DFT results

HSE06 ΔSCF gives an N atom (bonded to 3 Si at 1.75 to 1.88 Å; 2.9 Å from the defect's centre; 2.0 Å into the amorphous Si4O5N2 from the interface) at an N vacancy (charge 0; spin moment 1 μB; 1.6 Å into the amorphous Si4O5N2 from the interface) in a stack of Si₄O₅N₂ layer on the (001) surface of silicon (remark: atoms' shifts narrowly missed their lab check; one small model of the interface; the mean of any spin-split line; the carrier is trapped on other atoms nearby) a N 1s core-level shift with respect to the mean binding energy in the interior of a-Si₄O₅N₂ without the defect of 0.09 eV.

r2SCAN on HSE06 geometries predicts that Pt_Si-Zn_Si in silicon (Si) (charge -1, spin 1/2, about Cs symmetry, nucleus: Pt with 3 Si at 2.32 to 2.34 Å and 1 Zn at 2.54 Å, part of the defect and with the most spin) (remark: transition-metal guests' couplings missed their lab check; sensitive to the k-mesh; rough, as it's sensitive to the k-mesh; the orbital term is left out, and may be large; in a test radical the isotropic part was over 25% off the all-electron value) has a ¹⁹⁵Pt dipolar hyperfine constant A_dip (A∥ = A_iso + 2A_dip) of 232 MHz.

PBEsol on HSE06 geometries predicts that Ge_Al-Zn_Al in aluminum nitride (AlN) (charge -1, spin 1/2, about C1 symmetry, nucleus: Al with 4 N at 1.89 to 1.90 Å, 5.22 Å from the atom with the most spin) (remark: this charge is never the stable one) has a ²⁷Al quadrupolar coupling constant of 1.87 MHz and a Voronoi spin population of the atom of 0.004 electrons.

LC-ωPBE gives a dangling bond on an As atom bonded to two Ga and one As, near the interface of Al₂O₃ deposited on the As-terminated GaAs(001) surface (1.6 Å into the GaAs from interface 2, the lower As-terminated (001) face of GaAs against Al2O3, total charge 0, reaction: As• + NH3 → As-NH2 + H) (remark: one path at one site in one model; the released atom ends up bonded, not free; an end point may not be fully relaxed; the path dips below its start; the reactants have a lower arrangement; not checked against measurements) a reaction energy, ΔE of -0.75 eV.

RPBE//rev-vdW-DF2 predicts that the bond scission of adsorbed C₂H₅ that gives CH₃CH* and H* on rhodium (100) (remark: not checked against measurements) has a reaction energy with each species adsorbed separately of -0.20 eV.

r2SCAN+rVV10 gives the reaction AsH3(g) → AsH2* + H* (dissociative adsorption) at two atoms of one trimer (bare As and bare As) on clean (111)B surface of InAs with 2×2 reconstruction (1.92 nm² cell) (remark: this method missed its lab check on barriers) a barrier height referenced to the adsorbed state of 1.89 eV, an apparent activation energy (TS relative to the separated reactants) of 1.61 eV and an overall activation energy, largest rise from any state to a later one of 1.89 eV.

PBEsol on HSE06 geometries predicts that the Fe_Ge defect in rutile germania [#136] (charge 0, spin 1, about D2h symmetry, nucleus: Ge with 6 O at 1.87 to 1.91 Å, 2.86 Å from the atom with the most spin, mean of 2 alike) has a germanium-73 quadrupole coupling constant (QCC) of 18.2 MHz and a Voronoi spin population of the atom of -0.002 electrons.

HISS gives the P_O defect in tetragonal rutile tin dioxide (net spin 1 μB at charge +4 and 0 μB at charge +3) (remark: it has rearranged away from the named sites; one charge is never the lowest (negative U); the same atoms are lower as another defect; an unsure charge correction; such barriers missed their lab check, and real ones can be far lower) an Eb,p (classical, CC diagram, q = +3 before capture) of 1.78 eV.